Within HSE06, trigonal CdMgS₃Sn in P3m1, no. 156 (-0.5% biaxial strain in the (11-20) plane) is found to have a unit-cell edge length a of 3.871 Å, a c lattice constant of 9.556 Å, a density of 4.687 g/cc, an average nearest-neighbor distance of 2.699 Å, a minimum distance from Mg to its nearest neighbors of 2.632 Å and a longest Mg bond length in the first coordination shell of 2.667 Å.
Within BEEF-vdW, trigonal AsBaBiO₆ in P312, no. 149 is found to have a ΔEf of -1.59 eV per atom.
Within PBEsol, cubic Au₄BaSb in F-43m, no. 216 is found to have a density of 13.28 g/cc, an average nearest-neighbor distance of 3.011 Å, a unit-cell edge length a of 8.060 Å and a mean Ba-site bond distance (CN = 16) of 3.379 Å.
Within rVV10, monoclinic HfSe₂Te₂Ti in P2/m, no. 10 (+2% uniaxial strain along [010]) (remark: without LO-TO splitting) is found to have a highest phonon wavenumber at q = 0 (without LO–TO splitting) of 228 1/cm.
tetragonal Si₉Sn in I-4, no. 82 was studied in r2SCAN, where its density equals 2.896 g/cc, its average nearest-neighbor distance equals 2.377 Å, its unit-cell edge length a equals 8.762 Å, its c lattice constant equals 5.549 Å and its mean Sn-site bond distance (CN = 4) equals 2.571 Å.
Within MACE-MPA-0+D3(BJ) (machine-learned potential), rhombohedral CsPbBr₃ (cesium lead tribromide) in R-3c, no. 167 (+3% biaxial strain in the (0001) plane) is found to have a lowest optical phonon frequency at Γ (imaginary shown as negative) of 12.76 1/cm.
Within vdW-DF-C09, cubic NiPd₇ in Fm-3m, no. 225 (remark: doubtful: the run may have ended in a false, metastable or unconverged electronic or spin state) is found to have a mean atomic volume of 14.1 Å^3/atom.
Hf5Hg in P4/mmm was studied in PBEsol (remark: without LO-TO splitting), where its highest phonon wavenumber at q = 0 (without LO–TO splitting) equals 140 1/cm.
Within LDA, monoclinic CsGaSe₂ in C2/c, no. 15 is found to have a mean atomic volume of 31.0 Å^3/atom.
tetragonal AuNTiZr₂ in P4/mmm, no. 123 was studied in MACE-MPA-0 (machine-learned potential), where its C44 equals 69.64 GPa, its Poisson's ratio from the Hill-averaged bulk and shear moduli equals 0.306, its vL (polycrystal) equals 4.993 km/s, its vt (polycrystal) equals 2.638 km/s and its θD from elastic constants equals 344.4 K.
Within r2SCAN, rhombohedral S₇SeSn₄ in R3m, no. 160 is found to have a lowest optical phonon frequency at Γ (imaginary shown as negative) of 61.53 1/cm, a mean κ_lat (T = 300 K) of 5.694 W/m·K, a 300 K lattice thermal conductivity (LTC) transverse to the c axis of 5.593 W/m·K, a κph ∥ c at room temperature of 5.898 W/m·K and an orientation-averaged phonon thermal conductivity at room temperature for isotopically pure material of 5.778 W/m·K.
Within GAM, tetragonal AsBa₂F₂SbZn₂ in P4mm, no. 99 (-0.5% uniaxial strain along [100]) is found to have an energy relative to the unstrained structure of 0.175 meV/atom and an axial stress under uniaxial loading (tensile positive) of -0.367 GPa.
tetragonal Co₂O₆Sr₃ in I4/mmm, no. 139 was studied in PET-OMat-S (machine-learned potential), where its mean atomic volume equals 13.8 Å^3/atom.
Within r2SCAN, tetragonal CGePb₂ in P-4m2, no. 115 is found to have a ΔEf of 0.93 eV per atom.
tetragonal AuMgSc₂ in P4/mmm, no. 123 was studied in PBEsol, where its ΔEf equals -0.45 eV per atom.
cubic Au₃Mg₄PtSb₄ in P-43m, no. 215 was studied in PBEsol, where its bulk modulus B equals 86 GPa.
orthorhombic B₄GaN₄Sb in Imm2, no. 44 was studied in PBEsol, where its ΔEf equals -0.26 eV per atom.
Within LDA, hexagonal PtSc₃Si₂Zn₃ in P-62m, no. 189 is found to have a ΔEf of -0.81 eV per atom.
Within CHGNet 0.3.0 (machine-learned potential), triclinic Bi₂In₂OS₅ in P1, no. 1 (-1.5% biaxial strain in the (010) plane) is found to have a mean atomic volume of 23.6 Å^3/atom.
tetragonal InNbNi₂ in P4/mmm, no. 123 was studied in vdW-DF-cx, where its mean density of states in a window of roughly ±0.2 eV centred on EF equals 0.790 states/eV per atom and its average band velocity magnitude at EF equals 2.895 10⁵ m/s.
Within PET-OMAD-S+D3(BJ) (machine-learned potential), Cd5ZnS4Se2 in P3m1 is found to have a ΔEf of -0.61 eV per atom.
CdAl2 in Fm-3m was studied in LDA, where its lowest optical phonon frequency at Γ (imaginary shown as negative) equals 206.1 1/cm.
CsLi2Sb in Pmmn was studied in PBEsol (remark: doubtful), where its total (electronic + ionic) dielectric constant equals 11.7.
cubic AuInMg₂ in Fm-3m, no. 225 was studied in r2SCAN-L, where its mean density of states in a window of roughly ±0.2 eV centred on EF equals 0.321 states/eV per atom.